Calculations on the (110) surface plane of Zn4MoTi5 (P4/mmm) (4.5 Å slab) with HSE yield a work function φ of 4.28 eV.
Calculations on the (111) surface of Cs2BiF6 (Fm-3m) (16.1 Å film) with r²SCAN yield a work function φ of 5.62 eV.